Q: What does HSE06 give for neodymium monosulfide (No. 225) (+2.4% uniaxial strain along [001])?
A: The calculated band gap is 0.00 eV.
Experiment gives unstrained NdS (NaCl type, Fm-3m) a band gap of 0 eV (a metal, no gap).